r2SCAN run on trigonal MgCd₃Zn₂Se₆ [P3m1, trigonal], (112̄0) biaxial strain, ε∥ = +2.4%, ε⊥ = 0 (remark: without LO-TO splitting) finished: ω_max(Γ) = 291 cm⁻¹